Simulation summary

## CeCu3Cr4O12 [Im-3]
HSE06 results
largest sphere-integrated Cr moment magnitude: 2.32 μ_B
largest sphere-integrated Cu moment magnitude: 0.72 μ_B

## Co4Ca3P4 [No. 217]
HSE06 results
largest sphere-integrated Co moment magnitude: 1.06 μ_B

## PaFe2BeO6 [No. 1]
HSE06 results
largest sphere-integrated Fe moment magnitude: 3.92 μ_B
largest sphere-integrated O moment magnitude: 0.12 μ_B

## Mo4UNa4O16 [No. 88]
HSE06 results
largest sphere-integrated U moment magnitude: 1.72 μ_B